Relaxed structures from a DFT study of Pd on Mo's site at the 1/2⟨111⟩ 71° mixed dislocation in Mo (Im-3m)

They can include metastable forms and reference structures, such as a clean host or a free molecule. Learned potentials proposed many of the starting structures, and made any amorphous part.

The defect in the dipole's cell (Mo608Pd), relaxed in PBEsol with the first 420 atoms held:
609
Lattice="37.2058 0 -0.4518 1.2365 31.0146 0.4354 0 0 8.1315" pbc="T T T"
Mo 36.503 13.11 -0.17
Mo 28.993 4.07 -0.117
Mo 36.82 4.25 -0.085
Mo 21.181 4.267 -0.144
Mo 25.13 6.333 -0.12
Mo 32.86 6.316 -0.112
Mo 17.371 6.608 -0.111
Mo 28.992 8.49 -0.117
Mo 36.648 8.634 -0.127
Mo 21.357 8.67 -0.1
Mo 32.789 10.741 -0.128
Mo 25.204 10.775 -0.101
Mo 28.992 12.929 -0.115
Mo 21.506 13.174 -0.055
Mo 25.257 15.262 -0.067
Mo 13.905 9.036 0.001
Mo 17.725 11.089 -0.047
Mo 14.124 13.567 0.037
Mo 17.855 15.637 0.018
Mo 21.602 17.72 0.013
Mo 10.41 11.468 0.111
Mo 10.399 15.875 0.106
Mo 6.924 9.01 0.228
Mo 6.688 13.537 0.182
Mo 2.95 15.581 0.2
Mo 22.271 30.952 0.219
Mo 3.434 6.584 0.337
Mo 3.089 11.046 0.273
Mo 3.693 2.279 0.429
Mo 7.634 4.643 0.438
Mo 7.77 0.3 0.521
Mo 15.705 0.194 0.643
Mo 11.747 2.535 0.604
Mo 19.779 2.158 0.719
Mo 15.888 4.507 0.737
Mo 11.963 6.821 0.708
Mo 31.592 4.093 0.797
Mo 23.794 4.17 0.767
Mo 27.705 6.286 0.785
Mo 35.445 6.386 0.794
Mo 19.969 6.503 0.786
Mo 31.546 8.502 0.784
Mo 23.896 8.584 0.795
Mo 16.336 8.886 0.841
Mo 27.727 10.72 0.792
Mo 35.31 10.815 0.764
Mo 20.198 10.967 0.831
Mo 31.505 12.939 0.774
Mo 23.987 13.062 0.827
Mo 16.582 13.432 0.902
Mo 20.321 15.509 0.894
Mo 5.072 28.987 0.946
Mo 9.275 9.206 1.041
Mo 12.848 11.391 0.952
Mo 9.16 13.642 1.036
Mo 12.898 15.846 0.98
Mo 16.654 17.957 0.961
Mo 9.136 18.08 1.014
Mo 20.443 20.052 0.958
Mo 5.331 20.204 1.024
Mo 12.914 20.298 0.997
Mo 16.745 22.435 0.993
Mo 9.094 22.517 1.004
Mo 20.672 24.516 1.003
Mo 12.935 24.733 1.003
Mo 16.847 26.849 1.021
Mo 9.049 26.926 0.991
Mo 12.955 29.146 1.013
Mo 5.542 11.198 1.137
Mo 5.418 15.718 1.07
Mo 20.862 28.861 1.069
Mo 6.079 6.699 1.244
Mo 1.978 8.735 1.219
Mo 1.771 13.242 1.159
Mo 2.253 4.361 1.279
Mo 2.436 0.066 1.365
Mo 6.379 2.417 1.367
Mo 10.411 0.344 1.469
Mo 10.405 4.759 1.465
Mo 18.37 0.067 1.57
Mo 22.428 2.039 1.639
Mo 14.434 2.425 1.569
Mo 26.396 4.1 1.68
Mo 34.199 4.157 1.712
Mo 18.549 4.379 1.656
Mo 30.28 6.28 1.691
Mo 22.553 6.41 1.687
Mo 14.726 6.717 1.691
Mo 26.442 8.519 1.693
Mo 34.1 8.553 1.686
Mo 18.83 8.77 1.719
Mo 30.258 10.707 1.687
Mo 22.694 10.862 1.719
Mo 26.483 12.975 1.71
Mo 34.012 13.005 1.66
Mo 15.277 11.234 1.798
Mo 19.039 13.299 1.776
Mo 22.786 15.382 1.77
Mo 19.135 17.845 1.843
Mo 11.562 9.219 1.891
Mo 11.65 13.653 1.893
Mo 7.902 15.827 1.942
Mo 15.384 15.757 1.855
Mo 11.649 18.09 1.903
Mo 15.437 20.244 1.889
Mo 7.852 20.278 1.916
Mo 19.283 22.349 1.888
Mo 11.648 22.529 1.905
Mo 7.78 24.703 1.9
Mo 15.511 24.686 1.909
Mo 19.46 26.752 1.932
Mo 11.648 26.949 1.905
Mo 7.714 29.086 1.871
Mo 15.577 29.082 1.937
Mo 7.973 11.368 1.982
Mo 4.231 13.387 2.03
Mo 4.138 17.908 1.959
Mo 0.83 6.478 2.149
Mo 4.482 8.855 2.097
Mo 0.609 10.919 2.105
Mo 1.02 2.149 2.216
Mo 4.919 4.491 2.198
Mo 8.834 6.815 2.218
Mo 5.109 0.192 2.293
Mo 9.07 2.532 2.331
Mo 13.05 0.301 2.416
Mo 17.114 2.289 2.507
Mo 13.177 4.653 2.495
Mo 36.503 13.11 2.54
Mo 28.993 4.07 2.593
Mo 36.82 4.25 2.625
Mo 21.181 4.267 2.567
Mo 25.13 6.333 2.59
Mo 32.86 6.316 2.599
Mo 17.371 6.608 2.6
Mo 28.992 8.49 2.594
Mo 36.648 8.634 2.584
Mo 21.357 8.67 2.61
Mo 32.789 10.741 2.583
Mo 25.204 10.775 2.61
Mo 28.992 12.929 2.596
Mo 25.257 15.262 2.644
Mo 13.905 9.036 2.712
Mo 17.725 11.089 2.663
Mo 21.506 13.174 2.656
Mo 14.124 13.567 2.748
Mo 17.855 15.637 2.729
Mo 21.602 17.72 2.723
Mo 10.41 11.467 2.822
Mo 10.399 15.875 2.816
Mo 6.629 18.014 2.839
Mo 14.158 18.044 2.789
Mo 17.947 20.157 2.78
Mo 10.383 20.311 2.812
Mo 6.541 22.465 2.813
Mo 14.199 22.5 2.805
Mo 18.088 24.609 2.811
Mo 10.36 24.739 2.807
Mo 6.441 26.862 2.786
Mo 14.244 26.919 2.819
Mo 10.339 29.147 2.796
Mo 6.924 9.01 2.939
Mo 6.688 13.537 2.893
Mo 2.95 15.581 2.911
Mo 18.212 28.98 2.86
Mo 22.271 30.952 2.93
Mo 3.434 6.584 3.047
Mo 3.089 11.046 2.983
Mo 3.693 2.279 3.139
Mo 7.634 4.643 3.148
Mo 7.77 0.3 3.232
Mo 11.747 2.535 3.315
Mo 15.705 0.194 3.353
Mo 19.779 2.158 3.43
Mo 15.888 4.507 3.448
Mo 11.963 6.821 3.419
Mo 31.592 4.093 3.508
Mo 23.794 4.17 3.477
Mo 27.705 6.286 3.495
Mo 35.445 6.386 3.505
Mo 19.969 6.503 3.497
Mo 31.546 8.502 3.495
Mo 23.896 8.584 3.505
Mo 27.727 10.72 3.502
Mo 35.31 10.815 3.475
Mo 20.198 10.967 3.542
Mo 31.505 12.939 3.485
Mo 23.987 13.062 3.537
Mo 16.336 8.886 3.552
Mo 16.582 13.432 3.612
Mo 20.321 15.509 3.605
Mo 12.848 11.391 3.662
Mo 9.16 13.642 3.746
Mo 12.898 15.846 3.691
Mo 16.654 17.957 3.672
Mo 9.136 18.08 3.725
Mo 20.443 20.052 3.668
Mo 5.331 20.204 3.735
Mo 12.914 20.298 3.707
Mo 16.745 22.435 3.704
Mo 9.094 22.517 3.714
Mo 20.672 24.516 3.713
Mo 12.935 24.733 3.714
Mo 16.847 26.849 3.732
Mo 9.049 26.926 3.701
Mo 5.072 28.987 3.657
Mo 12.955 29.146 3.724
Mo 9.274 9.205 3.752
Mo 5.542 11.198 3.848
Mo 5.418 15.718 3.78
Mo 20.862 28.861 3.78
Mo 1.978 8.735 3.929
Mo 1.771 13.242 3.869
Mo 2.253 4.361 3.99
Mo 6.079 6.699 3.954
Mo 2.436 0.066 4.075
Mo 6.379 2.417 4.078
Mo 10.411 0.344 4.179
Mo 10.405 4.759 4.176
Mo 18.37 0.067 4.28
Mo 22.428 2.039 4.349
Mo 14.434 2.425 4.279
Mo 26.396 4.1 4.39
Mo 34.199 4.157 4.423
Mo 18.549 4.379 4.367
Mo 30.28 6.28 4.402
Mo 22.553 6.41 4.398
Mo 14.726 6.717 4.402
Mo 26.442 8.519 4.404
Mo 34.1 8.553 4.396
Mo 18.83 8.77 4.429
Mo 30.258 10.707 4.397
Mo 22.694 10.862 4.429
Mo 26.483 12.975 4.42
Mo 34.012 13.005 4.37
Mo 15.277 11.234 4.509
Mo 19.039 13.299 4.487
Mo 22.786 15.382 4.48
Mo 11.562 9.219 4.602
Mo 11.65 13.653 4.603
Mo 15.384 15.757 4.565
Mo 19.135 17.845 4.553
Mo 11.649 18.09 4.613
Mo 15.437 20.244 4.6
Mo 7.852 20.278 4.627
Mo 19.283 22.349 4.599
Mo 11.648 22.529 4.616
Mo 7.78 24.703 4.61
Mo 15.511 24.686 4.619
Mo 19.46 26.752 4.642
Mo 11.648 26.949 4.616
Mo 7.714 29.086 4.581
Mo 15.577 29.082 4.647
Mo 7.973 11.368 4.693
Mo 4.231 13.387 4.741
Mo 7.902 15.827 4.653
Mo 4.138 17.908 4.669
Mo 4.482 8.855 4.808
Mo 0.609 10.919 4.816
Mo 1.02 2.149 4.926
Mo 4.919 4.491 4.909
Mo 0.83 6.478 4.86
Mo 8.834 6.815 4.928
Mo 5.109 0.192 5.004
Mo 9.07 2.532 5.041
Mo 13.05 0.301 5.126
Mo 17.114 2.289 5.218
Mo 13.177 4.653 5.205
Mo 28.993 4.07 5.304
Mo 36.82 4.25 5.336
Mo 21.181 4.267 5.277
Mo 25.13 6.333 5.301
Mo 32.86 6.316 5.309
Mo 17.371 6.608 5.31
Mo 28.992 8.49 5.304
Mo 36.648 8.634 5.294
Mo 21.357 8.67 5.321
Mo 32.788 10.741 5.293
Mo 25.204 10.775 5.32
Mo 28.992 12.929 5.307
Mo 36.503 13.11 5.251
Mo 13.905 9.036 5.422
Mo 17.725 11.089 5.374
Mo 21.506 13.174 5.366
Mo 25.257 15.262 5.354
Mo 17.855 15.637 5.439
Mo 21.602 17.721 5.434
Mo 10.41 11.467 5.532
Mo 14.124 13.567 5.459
Mo 10.399 15.875 5.527
Mo 14.158 18.044 5.5
Mo 17.947 20.157 5.49
Mo 10.383 20.311 5.522
Mo 6.541 22.465 5.524
Mo 14.199 22.5 5.516
Mo 18.088 24.609 5.522
Mo 10.36 24.739 5.518
Mo 6.441 26.862 5.497
Mo 14.244 26.919 5.529
Mo 10.339 29.147 5.507
Mo 6.924 9.01 5.649
Mo 6.688 13.537 5.603
Mo 2.95 15.581 5.621
Mo 6.629 18.014 5.55
Mo 18.212 28.98 5.57
Mo 22.271 30.952 5.64
Mo 3.089 11.046 5.694
Mo 3.693 2.279 5.85
Mo 3.434 6.584 5.758
Mo 7.77 0.3 5.942
Mo 7.634 4.642 5.859
Mo 11.747 2.535 6.025
Mo 15.705 0.194 6.064
Mo 19.779 2.158 6.14
Mo 11.963 6.821 6.129
Mo 31.592 4.093 6.218
Mo 23.794 4.17 6.188
Mo 15.888 4.507 6.158
Mo 27.705 6.286 6.206
Mo 35.445 6.386 6.215
Mo 19.969 6.503 6.207
Mo 31.546 8.502 6.205
Mo 23.896 8.584 6.216
Mo 27.727 10.72 6.213
Mo 35.31 10.815 6.185
Mo 31.505 12.939 6.195
Mo 23.987 13.062 6.248
Mo 16.336 8.886 6.262
Mo 20.198 10.967 6.252
Mo 16.582 13.432 6.323
Mo 20.321 15.509 6.315
Mo 12.848 11.39 6.373
Mo 12.898 15.846 6.401
Mo 16.654 17.957 6.382
Mo 9.136 18.08 6.435
Mo 20.443 20.052 6.379
Mo 5.331 20.204 6.445
Mo 12.914 20.298 6.418
Mo 16.745 22.435 6.415
Mo 9.094 22.517 6.425
Mo 20.672 24.516 6.424
Mo 12.935 24.733 6.424
Mo 16.847 26.849 6.442
Mo 9.049 26.926 6.412
Mo 5.072 28.987 6.367
Mo 12.955 29.146 6.434
Mo 9.274 9.206 6.463
Mo 9.16 13.642 6.457
Mo 5.418 15.718 6.491
Mo 20.862 28.861 6.49
Mo 1.978 8.735 6.64
Mo 5.542 11.198 6.558
Mo 1.771 13.242 6.58
Mo 2.253 4.361 6.7
Mo 6.079 6.699 6.665
Mo 2.436 0.066 6.786
Mo 6.379 2.417 6.789
Mo 10.411 0.344 6.89
Mo 10.405 4.758 6.887
Mo 18.37 0.067 6.991
Mo 14.434 2.425 6.99
Mo 22.428 2.039 7.06
Mo 26.396 4.1 7.101
Mo 34.199 4.157 7.134
Mo 18.549 4.379 7.078
Mo 30.28 6.28 7.113
Mo 22.553 6.41 7.109
Mo 14.726 6.717 7.113
Mo 26.442 8.519 7.115
Mo 34.1 8.553 7.107
Mo 18.83 8.77 7.14
Mo 30.258 10.707 7.108
Mo 22.694 10.862 7.14
Mo 26.483 12.975 7.131
Mo 34.012 13.005 7.081
Mo 15.277 11.234 7.22
Mo 19.039 13.299 7.198
Mo 22.786 15.382 7.191
Mo 11.562 9.219 7.313
Mo 11.65 13.653 7.314
Mo 15.384 15.757 7.276
Mo 19.135 17.845 7.264
Mo 11.649 18.09 7.324
Mo 15.437 20.244 7.311
Mo 7.852 20.278 7.338
Mo 19.283 22.349 7.31
Mo 11.648 22.529 7.327
Mo 7.78 24.703 7.321
Mo 15.511 24.686 7.33
Mo 11.648 26.949 7.327
Mo 7.714 29.086 7.292
Mo 7.973 11.368 7.404
Mo 7.902 15.827 7.364
Mo 4.138 17.908 7.38
Mo 19.46 26.752 7.353
Mo 15.577 29.082 7.358
Mo 4.482 8.855 7.519
Mo 0.609 10.919 7.527
Mo 4.231 13.387 7.452
Mo 1.02 2.149 7.637
Mo 4.919 4.491 7.62
Mo 0.83 6.478 7.571
Mo 8.834 6.815 7.639
Mo 5.109 0.192 7.715
Mo 13.05 0.301 7.837
Mo 9.07 2.532 7.752
Mo 17.114 2.289 7.929
Mo 13.177 4.653 7.916
Mo 14.158 18.044 8.211
Mo 17.947 20.157 8.201
Mo 10.383 20.311 8.233
Mo 6.541 22.465 8.235
Mo 14.199 22.5 8.227
Mo 18.088 24.609 8.233
Mo 10.36 24.739 8.229
Mo 6.441 26.862 8.208
Mo 14.244 26.919 8.24
Mo 10.339 29.147 8.218
Mo 6.629 18.014 8.261
Mo 18.212 28.98 8.281
Mo 25.063 1.94 -0.152
Mo 32.737 15.192 -0.151
Mo 32.924 1.927 -0.086
Mo 28.994 17.376 -0.098
Mo 25.372 19.792 -0.005
Mo 21.811 22.247 0.071
Mo 25.9 24.305 0.096
Mo 22.088 26.641 0.132
Mo 26.196 28.603 0.216
Mo 30.228 30.673 0.314
Mo 30.151 26.357 0.354
Mo 34.241 28.576 0.408
Mo 38.199 30.949 0.42
Mo 34.552 24.294 0.535
Mo 35.222 15.298 0.722
Mo 35.113 19.8 0.657
Mo 27.685 1.876 0.774
Mo 35.565 2.027 0.84
Mo 27.743 15.177 0.81
Mo 31.483 17.382 0.758
Mo 27.803 19.642 0.845
Mo 31.445 21.835 0.77
Mo 24.063 17.589 0.889
Mo 24.309 22.134 0.95
Mo 1.464 22.282 1.022
Mo 5.197 24.634 0.993
Mo 24.74 26.517 1.05
Mo 1.175 26.655 0.956
Mo 1.667 17.772 1.084
Mo 28.643 24.221 1.07
Mo 24.931 30.831 1.144
Mo 28.872 28.501 1.185
Mo 32.946 26.31 1.295
Mo 32.867 30.707 1.26
Mo 37.199 24.432 1.442
Mo 36.937 28.731 1.353
Mo 37.562 19.963 1.519
Mo 37.692 15.434 1.59
Mo 33.954 17.476 1.611
Mo 33.763 21.969 1.59
Mo 30.301 1.868 1.7
Mo 30.24 15.148 1.685
Mo 30.24 19.564 1.682
Mo 26.522 17.459 1.755
Mo 22.919 19.93 1.838
Mo 26.751 21.995 1.798
Mo 3.996 22.385 1.915
Mo 23.264 24.411 1.9
Mo 3.82 26.77 1.872
Mo 27.433 26.378 2.002
Mo 23.521 28.734 1.99
Mo 27.586 30.723 2.082
Mo 31.57 28.483 2.164
Mo 35.523 30.814 2.198
Mo 31.808 24.143 2.291
Mo 35.711 26.514 2.285
Mo 36.181 22.148 2.408
Mo 36.414 17.623 2.474
Mo 32.679 19.639 2.528
Mo 25.065 1.939 2.559
Mo 32.923 1.928 2.624
Mo 32.738 15.194 2.56
Mo 28.994 17.373 2.612
Mo 29.104 21.823 2.613
Mo 25.37 19.791 2.705
Mo 2.411 28.868 2.732
Mo 2.83 20.099 2.847
Mo 21.811 22.248 2.782
Mo 25.902 24.305 2.804
Mo 2.608 24.541 2.8
Mo 22.088 26.641 2.843
Mo 26.195 28.605 2.929
Mo 30.227 26.243 3.033
Mo 30.228 30.67 3.026
Mo 34.242 28.572 3.113
Mo 38.2 30.949 3.131
Mo 34.577 24.308 3.233
Mo 35.222 15.298 3.432
Mo 35.111 19.803 3.372
Mo 27.686 1.875 3.485
Mo 27.744 15.177 3.52
Mo 31.48 17.379 3.47
Mo 31.394 21.792 3.482
Mo 35.564 2.026 3.55
Mo 24.063 17.589 3.599
Mo 27.803 19.64 3.553
Mo 24.308 22.132 3.661
Mo 1.469 22.284 3.732
Mo 5.197 24.633 3.704
Mo 1.177 26.652 3.665
Mo 1.668 17.772 3.794
Mo 28.624 24.197 3.77
Mo 24.74 26.519 3.76
Mo 28.891 28.478 3.893
Mo 24.932 30.829 3.855
Mo 33.007 26.362 4.03
Mo 32.869 30.71 3.973
Mo 36.939 28.734 4.063
Mo 37.56 19.966 4.232
Mo 37.211 24.431 4.158
Mo 37.692 15.434 4.301
Mo 33.956 17.478 4.327
Mo 33.741 22.001 4.285
Mo 30.302 1.869 4.41
Mo 30.241 15.148 4.396
Mo 30.243 19.563 4.401
Mo 26.521 17.459 4.466
Mo 22.919 19.93 4.548
Mo 26.747 21.992 4.51
Mo 3.997 22.384 4.626
Mo 23.264 24.41 4.609
Mo 3.82 26.77 4.583
Mo 27.444 26.376 4.707
Mo 23.521 28.734 4.701
Mo 27.586 30.725 4.791
Mo 31.902 24.213 4.941
Mo 31.557 28.469 4.871
Mo 35.524 30.816 4.908
Mo 35.717 26.515 5
Mo 36.177 22.151 5.113
Mo 36.415 17.624 5.185
Mo 32.679 19.647 5.239
Mo 25.062 1.94 5.27
Mo 32.924 1.928 5.336
Mo 32.737 15.193 5.27
Mo 28.994 17.374 5.323
Mo 29.097 21.808 5.327
Mo 25.373 19.792 5.417
Mo 2.409 28.868 5.442
Mo 21.812 22.247 5.493
Mo 25.884 24.304 5.516
Mo 2.608 24.543 5.511
Mo 2.831 20.098 5.558
Mo 22.087 26.641 5.553
Mo 26.2 28.603 5.635
Mo 30.212 26.247 5.737
Mo 30.229 30.671 5.735
Mo 34.252 28.588 5.833
Mo 38.2 30.95 5.842
Mo 34.585 24.307 5.955
Mo 35.221 15.3 6.143
Mo 35.105 19.82 6.079
Mo 27.687 1.874 6.195
Mo 27.744 15.178 6.231
Mo 31.482 17.382 6.182
Mo 31.38 21.873 6.176
Mo 35.566 2.028 6.261
Mo 24.063 17.589 6.309
Mo 27.805 19.642 6.268
Mo 24.31 22.134 6.373
Mo 1.465 22.281 6.444
Mo 5.196 24.633 6.415
Mo 1.179 26.656 6.378
Mo 1.668 17.773 6.505
Mo 28.591 24.187 6.467
Mo 24.742 26.518 6.471
Mo 28.877 28.493 6.593
Mo 24.932 30.83 6.565
Mo 32.998 26.337 6.744
Mo 32.865 30.703 6.683
Mo 36.938 28.731 6.775
Mo 37.559 19.967 6.94
Mo 37.214 24.429 6.865
Mo 37.692 15.434 7.012
Mo 33.955 17.478 7.034
Mo 33.734 22.01 6.994
Mo 30.302 1.87 7.121
Mo 30.241 15.149 7.107
Mo 30.247 19.576 7.106
Mo 26.521 17.459 7.176
Mo 26.755 21.991 7.223
Mo 22.92 19.93 7.259
Mo 3.996 22.385 7.337
Mo 23.262 24.411 7.321
Mo 3.819 26.77 7.294
Mo 27.438 26.378 7.417
Mo 23.523 28.734 7.411
Mo 27.586 30.726 7.501
Pd 31.307 24.185 7.613
Mo 31.559 28.466 7.579
Mo 35.525 30.817 7.619
Mo 35.708 26.512 7.715
Mo 36.173 22.151 7.826
Mo 36.413 17.625 7.892
Mo 32.674 19.664 7.947
Mo 29.116 21.823 8.05
Mo 2.603 24.542 8.224
Mo 2.411 28.869 8.153
Mo 2.831 20.098 8.268
